First-principles data

## layer of O atoms adsorbed on stepped Rh(211), 5.6 O atoms per nm²
BEEF-vdW on rescaled rev-vdW-DF2 geometries results
remark: the same calculation in rev-vdW-DF2 missed its lab check on pure metals
reaction energy per O atom for H2O(g) → O* + H2(g), negative if exothermic: 0.47 eV

## gaseous SbCl3(SMe2), name: trichloro(dimethyl sulfide)antimony
PBE0-D3(BJ)//ωB97X-D3(BJ) results
remark: not checked against measurements
vertical IP: 8.78 eV
first adiabatic ionization energy (cation fragmented but still loosely held together): 8.24 eV
vertical first electron affinity: 0.30 eV
adiabatic electron affinity (AEA): 1.68 eV
VDE (anion): 3.34 eV